Sn2Pt9Sb (No. 123); r2SCAN; states at the Fermi level per eV per atom of its element (Pt 5d): 0.26; states at the Fermi level per eV per atom of its element (Sn 5s): 0.011; states at the Fermi level per eV per atom of its element (Sn 5p): 0.17; states at the Fermi level per eV per atom of its element (Sb 5s): 0.042; states at the Fermi level per eV per atom of its element (Sb 5p): 0.46
Ag7La3Si4 (No. 12); r2SCAN; states at the Fermi level per eV per atom of its element (La 5d): 0.55; states at the Fermi level per eV per atom of its element (La 4f): 0.069; states at the Fermi level per eV per atom of its element (Ag 4d): 0.052; states at the Fermi level per eV per atom of its element (Si 3p): 0.34
Ba8RhAg2Au (P2/m); r2SCAN; states at the Fermi level per eV per atom of its element (Ba 5d): 0.66; states at the Fermi level per eV per atom of its element (Rh 4d): 0.11; states at the Fermi level per eV per atom of its element (Ag 4d): 0.015; states at the Fermi level per eV per atom of its element (Au 5d): 0.017
AlFePt2 (No. 59); r2SCAN; states at the Fermi level per eV per atom of its element (Pt 5d): 0.23; states at the Fermi level per eV per atom of its element (Fe 3d): 0.71; states at the Fermi level per eV per atom of its element (Al 3p): 0.21